Computed values

According to GGA-PBEsol, MgCd5Pt4Au2 (I4/mmm) has a bulk modulus B of 143 GPa.
According to HSEsol, Zr2Ta2CN (P2/m) has a calculated bandgap of 0.00 eV.
At the LDA level, CdSnPAs (I212121) (biaxial ε∥ = +2%, (100) plane) shows a calculated bandgap of 0.00 eV.
At the HISS level, HgCd3STe3 (R3m) shows a cell volume per atom of 32.2 Å³/atom.